crystal, symmetry, case, functional, result
C3H3BrN2O3, "P2_1/m, monoclinic", -, HSE06+D3, length of lattice vector a 6.837 Å; lattice parameter b 6.388 Å; length of lattice vector c 7.037 Å; mass density 2.200 g/cc; average nearest-neighbour interatomic distance 1.270 Å; conventional unit-cell parameter β 106.7 degrees
CaF2, Fm-3m, +1% uniaxial strain along [111], mBJ, hole effective mass (harmonic mean over directions) 2.646 mₑ
Cd4Zn2Se3Te3, "Cm, monoclinic", -, PET-OMat-S (machine-learned potential), shear modulus (VRH average) 17.20 GPa; E_VRH 45.34 GPa; Poisson's ratio (Voigt–Reuss–Hill average) 0.318; polycrystalline P-wave velocity 3.456 km s⁻¹; vt (polycrystal) 1.785 km s⁻¹; ΘD (elastic) 189.9 K
Ni-Pt-Cu compound Ni4Pt5Cu, "P4/mmm, tetragonal", -, r²SCAN, ΔHf -0.14 eV atom⁻¹